Zr6BSb2 (space group P-62m, hexagonal); r²SCAN; energy of formation -0.70 eV/atom